DFT results

fluorinated monoclinic ZrO2(-111), with 18.0 F per nm², recoil ejection of F from the surface, kick along the outward normal to the F atom, which has 1 F-Zr bond to the surface and is outermost, 1.33 nm² cell at 0 K
functional: DFT-r2SCAN
pre-recoil F–Zr bond distance between the kicked species and the surface: 1.90 angstrom
Bader charge on the kicked F atom before the kick: -0.64 e
average Bader charge on the bonded Zr neighbours prior to recoil: 2.77 e